Q: What does HSE06@PBE give for a V_Si^0 center in ordered Sn0.5Si0.5O2 (space group P21) (24 atoms per supercell) (remark: doubtful: a single step from semilocal orbitals may not be sound here)?
A: The net μ_spin per cell is 4 μ_B and the largest local spin magnetic moment μ_spin is 0.632 μ_B.

Task: estimate the PBE result for a Hg_i^0 center in CuBa2HgO4 (space group P4/mmm) (32 atoms per supercell).
Answer: near-Fermi-level density of states (DOS, window half-width ≈ 0.4 eV) 0.095 states/eV per atom

Task: estimate the PBE result for B2 AlIr (space group Pm-3m) (remark: doubtful).
Answer: near-Fermi-level density of states (DOS, window half-width ≈ 0.4 eV) 0.258 states/eV per atom

Task: estimate the PBEsol result for P substituting for Se (5-fold site) in ThMnSe3 (space group Cmcm) (16.7% P) (remark: not the ground state).
Answer: near-Fermi-level density of states (DOS, window half-width ≈ 0.4 eV) 0.491 states/eV per atom, spin polarization around the Fermi energy -11.31 %, net μ_spin per cell 6.406 μ_B and largest local spin magnetic moment μ_spin 3.607 μ_B

Q: What does PBEsol give for PtLaSb (space group F-43m)?
A: The calculated largest gap near EF is 0.333 eV and the calculated occupied-unoccupied gap is 0.333 eV.

Task: estimate the rSCAN result for Cr3Si-type triniobium aluminide (remark: doubtful: the average over energy may be far from the value at the Fermi level itself, and can even change the other way).
Answer: near-Fermi-level density of states (DOS, window half-width ≈ 0.4 eV) 1.244 states/eV per atom

Task: estimate the PBEsol result for InGa2PSb2 (space group Cm).
Answer: calculated bandgap 0.16 eV

Task: estimate the r²SCAN result for a V_Si^0 center (site 3 of 5) in Ni2Co3Si10 (space group C2/m) (45 atoms per supercell).
Answer: average outward breathing displacement of the defect's nearest neighbours -0.023 Å and maximum atomic displacement in the host lattice 0.041 Å

Task: estimate the r²SCAN result for a V_S^0 center (3-fold site) in a sheet of nickel gallium sulfide (28 atoms per supercell).
Answer: near-Fermi-level density of states (DOS, window half-width ≈ 0.4 eV) 0.198 states/eV per atom, spin polarization around the Fermi energy 61.82 %, net μ_spin per cell 7.046 μ_B and largest local spin magnetic moment μ_spin 1.240 μ_B

Task: estimate the HSE06@PBE result for the (10-10) face of Ga5InP3As3 (space group P31m) (slab thickness = 6.0 Å).
Answer: calculated bandgap 1.61 eV

Task: estimate the PET-MAD-S 1.6 (machine-learned potential) result for Zn3Be2SeSTe3 (space group Pm).
Answer: G_VRH 29.18 GPa, VRH-averaged elastic modulus E 74.62 GPa, highest zone-center phonon frequency of the computed cell 576.9 1/cm, mixing enthalpy with respect to Cm Be2Zn3Se2Te3 and Cm Be2Zn3S2Te3 0.915 meV per atom, ν_VRH 0.279 and polycrystalline longitudinal elastic wave velocity vl 4.333 km s⁻¹

Task: estimate the LDA result for substitutional bismuth on the iridium site (site 2 of 2) in RuIr₃O₈ (space group Cmmm) (1 in 6).
Answer: ΔE_sub 1.53 eV

Q: What does PBEsol give for Hf substituting for Zr in a sheet of ZrSe2 (1 in 12)?
A: The ΔE_sub is 0.14 eV.

Q: What does AM05 give for the (100) face of Co2Fe3Ti (space group Cmmm) (slab thickness = 8.0 Å) (remark: doubtful)?
A: The near-Fermi-level density of states (DOS, window half-width ≈ 0.2 eV) is 0.910 states/eV per atom, the spin polarization around the Fermi energy is -43.27 % and the largest local spin magnetic moment μ_spin is 2.652 μ_B.

Q: What does r²SCAN give for a Ge_Si^0 center in GeSi2O6 (space group C2) (36 atoms per supercell)?
A: The average outward breathing displacement of the defect's nearest neighbours is 0.112 Å and the maximum atomic displacement in the host lattice is 0.173 Å.

Task: estimate the PBE result for HgPdCs2ICl5 (space group I4mm).
Answer: mean clamped-ion dielectric constant 4.599 and directionally averaged long-wavelength refractive index 2.144

Q: What does PBE give for the (111) face of L12 Ni3Mn (slab thickness = 4.1 Å)?
A: The near-Fermi-level density of states (DOS, window half-width ≈ 0.2 eV) is 1.115 states/eV per atom, the spin polarization around the Fermi energy is -59.37 % and the largest local spin magnetic moment μ_spin is 3.661 μ_B.

Q: What does PBE+D3(BJ) give for a 2D form of Bi2Sb2S3Te3?
A: The electron affinity (EA) is 4.66 eV.

Task: estimate the PBEsol result for the (010) face of GeSiC (space group Imm2) (slab thickness = 3.4 Å) (remark: doubtful).
Answer: near-Fermi-level density of states (DOS, window half-width ≈ 0.2 eV) 0.176 states/eV per atom

Q: What does PBEsol give for CoFeCrScO6 (space group R3)?
A: The volume is 9.7 Å³/atom.

Task: estimate the rev-vdW-DF2 result for a V_W^0 center in SnW2NbS8 (space group P-6m2) (36-atom host supercell, chemical potentials taken from the elemental phases).
Answer: defect formation enthalpy ΔHf 5.05 eV

Q: What does HSE06@PBE give for Sb2SeSTe (space group Pm)?
A: The calculated bandgap is 0.53 eV.

Task: estimate the LDA result for a 2D form of antimony telluride (space group R-3m) (3L).
Answer: cleavage energy 0.31 J/m2

Task: estimate the LDA result for the (010) face of Mo2W (space group Fmmm) (slab thickness = 6.7 Å) (remark: doubtful: it includes the strain energy of another functional's geometry).
Answer: specific surface energy 3.41 J/m2

Q: What does HSE06@PBE give for a 2D form of HfSSe (space group C2/m) (2L)?
A: The VBM depth below vacuum is 6.15 eV.

Q: What does PET-OMAD-S+D3(BJ) (machine-learned potential) give for a 2D form of ordered In0.5Ga0.5Se (space group R3m) (2L)?
A: The cleavage energy is 0.50 J/m2.

Q: What does PBEsol give for the (110) face of Cd3Se2Te (space group Cmc21) (slab thickness = 4.3 Å)?
A: The electron affinity (EA) is 3.61 eV.

Task: estimate the rigid-ion Morse (force field) result for ZnMg2O3 (space group Immm).
Answer: volume 9.4 Å³/atom

Q: What does LDA give for a 2D form of ScSbSe2Te (space group R3m) (1L) (remark: doubtful)?
A: The electron affinity (EA) is 4.32 eV.

Task: estimate the r²SCAN result for a 2D form of Hf3S4Se2 (space group Cm) (1L) (remark: doubtful).
Answer: electron band mass 0.41 m₀

Task: estimate the PBEsol result for B2 MnNi (space group Pm-3m).
Answer: near-Fermi-level density of states (DOS, window half-width ≈ 0.2 eV) 0.800 states/eV per atom, spin polarization around the Fermi energy -63.23 % and largest local spin magnetic moment μ_spin 3.323 μ_B

Task: estimate the PBE0@PBE result for an Au_Zn center in ZnBeO2 (space group I-42d) (site fraction 1/10) (remark: doubtful).
Answer: calculated largest gap near EF 2.258 eV